crystal	symmetry	theory	remark	result
cubic YP(100) deposited on cubic CdS(110)	-	r²SCAN+rVV10 with HSE06 band edges	this method failed a lab check: a barrier's change between two metals on one substrate	n-SBH 0.638 eV; p-SBH 1.47 eV
rock-salt LiF(100)/orthorhombic Bi2TeO5(100)	-	r²SCAN+rVV10	-	work of separation 0.381 J/m2; shortest distance across the interface 2.11 Å; interface dipole potential step ΔV 0.244 eV
Pnma SrSnO3(010) on Pnma CaSnO3(010)	-	r²SCAN+rVV10	-	work of separation 3.08 J/m2; shortest distance across the interface 2.06 Å; interface dipole potential step ΔV 1.26 eV
RuAl(110) on ZrO2(110) (polar orthorhombic hafnia structure)	-	r²SCAN+rVV10	-	film–substrate separation 1.80 Å
GaN/a-Al0.8Nd0.2O0.91N0.39 interface	-	r²SCAN with hybrid band edges	a learned potential made the glass; this method failed a lab check: barrier for electrons; 4f levels left out	CBO (insulator relative to the semiconductor) 1.78 eV
cubic ZnGa2O4(111)/orthorhombic MgB7(001), lattice match 2	-	r²SCAN+rVV10	-	work of separation 3.07 J/m2; shortest distance across the interface 1.43 Å; interface dipole potential step ΔV -2.69 eV
amorphous LaScO3 on 4H-SiC	-	r²SCAN with hybrid band edges	a learned potential made the glass; this method failed a lab check: barrier for electrons	CBO (insulator relative to the semiconductor) 0.0300 eV
Hf3Si2/CdSe(10-10) metal-semiconductor junction	-	r²SCAN	-	interface energy per unit area -0.112 J/m2
I41/a CaZnF4(001) on Fd-3m Si(110), fit 3	-	r²SCAN+rVV10	-	work of separation 1.04 J/m2; shortest distance across the interface 1.67 Å; interface dipole potential step ΔV 0.367 eV
GaSc3O	Pm-3m	r²SCAN	-	rigidity modulus 74 GPa; modulus of elasticity 182 GPa
rock-salt LiF(100) on top of perovskite PrScO3(100)	-	r²SCAN+rVV10 with HSE06 band edges	4f levels left out	VBO (film relative to the substrate) -3.09 eV; CBO (film relative to the substrate) 2.69 eV
Pd(001) on a delafossite-structured CuAlO2(01−12) substrate	-	r²SCAN+rVV10	this method failed a lab check: a work of adhesion's change between two substrates	work of separation 1.44 J/m2; work of adhesion W_ad (at most 2γ_metal) 1.44 J/m2; equilibrium wetting angle θ_eq 108 °